First-principles data

free-electron capture by gas-phase P$_{2}$H$_{4}$ with loss of neutral PH$_{2}$ to form PH$_{2}$⁻, parent molecule: diphosphane | B2GP-PLYP-D3(BJ)//ωB97X-D3(BJ) (remark: not checked against measurements) | thermochemical threshold energy at 0 K 1.23 eV
surface reaction SiFN(CH$_{3}$)$_{2}$* → SiN(CH$_{3}$)$_{2}$* + F* on the Si-terminated MnP-type RhSi(011) surface (axes b < a < c) | harmonic transition-state theory on rev-vdW-DF2 (remark: this method missed its lab check on barriers) | log10 of the forward rate constant in s⁻¹ (200 °C) 4.7 | log10 of the forward rate constant in s⁻¹ (300 °C) 6.3 | log10 of the forward rate constant in s⁻¹ (400 °C) 7.5 | log10 of the backward rate constant in s⁻¹ (300 °C, per site at unit coverages) 9.1